Calculated properties

Task: estimate the DFT-r2SCAN result for Mg3HgTe4 (P-43m, #215).
Answer: minimum optical phonon frequency ω_min at the Γ point (imaginary modes negative) 33.09 cm-1

Task: estimate the MACE-MPA-0 (machine-learned potential) result for Y2Pt2Sn (Immm).
Answer: formation energy -1.1 eV per atom

Task: estimate the PET-OMat-S (machine-learned potential) result for HfPtNiZn (F-43m) (-1% biaxial strain in the (111) plane).
Answer: minimum optical phonon frequency ω_min at the Γ point (imaginary modes negative) 92.81 cm-1

Task: estimate the DFT-HSE06 result for Hf2SnO6 (P-31m, #162).
Answer: mass density 8.698 g/cm3, average nearest-neighbor distance 2.084 Å, a-axis lattice constant 5.324 Å, lattice parameter c 4.446 Å and average distance from Hf to its 6 nearest neighbors 2.082 Å

Q: What does DFT-r2SCAN give for Hf2Zr4TiVN4 (Imm2)?
A: The average distance from V to its 3 nearest neighbors is 2.053 Å.

Task: estimate the OFR2 result for GaAl3N4 (P-4m2, #115) (under biaxial strain of -2.4% in the (001) plane).
Answer: atomic volume 10 Å³ per atom

Q: What does DFT-HSE06 give for MgSiP2 (Cm)?
A: The formation energy is -0.4 eV per atom.

Task: estimate the PET-OMat-S (machine-learned potential) result for Ca2RuGa3 (R-3m) (remark: without LO-TO splitting).
Answer: highest-frequency Γ mode without LO–TO splitting 226 cm-1

Q: What does DFT (LDA) give for Ge2Sn (P4/nmm, #129)?
A: The atomic volume is 21 Å³ per atom.

Task: estimate the DFT-HSE06 result for MoN (P63/mmc) (-2.4% biaxial strain in the (10-10) plane).
Answer: minimum optical phonon frequency ω_min at the Γ point (imaginary modes negative) 128.7 cm-1

Task: estimate the WC result for BaSrAg2S2Se (Cm, #8).
Answer: theoretical Eg (direct) 0.993 eV

Q: What does DFT-PBEsol give for RbCsAu4P2 (I-4m2)?
A: The compression modulus is 37 GPa.

Task: estimate the PET-MAD-S 1.6 (machine-learned potential) result for BaVN3 (Cmcm, #63) (pressurized to 4 GPa).
Answer: atomic volume 15 Å³ per atom

Q: What does vdW-DF-cx give for tetragonal SrC2 (I4/mmm) (+1.2% biaxial strain in the (110) plane)?
A: The energy difference ΔE with respect to the unstrained lattice is 2.585 meV atom⁻¹ and the average in-plane stress (tensile positive) is 1.746 GPa.

Task: estimate the SevenNet-0 (machine-learned potential) result for Cd2HgSSe2 (P3m1, #156).
Answer: isotropic shear modulus μ (Hill approximation) 13.07 GPa, aggregate Young's modulus Y (VRH) 35.79 GPa, C11 66.11 GPa, C12 36.51 GPa, C13 33.32 GPa and C33 72.76 GPa

Task: estimate the DFT (LDA) result for CsNaO (P4/nmm, #129) (remark: doubtful: it relaxed to a cell whose proportions differ from the given one's by over 8%).
Answer: harmonic mean of the directional hole effective masses 1.307 m₀, isotropic shear modulus μ (Hill approximation) 15.94 GPa, aggregate Young's modulus Y (VRH) 41.04 GPa, C11 85.18 GPa and C12 11.37 GPa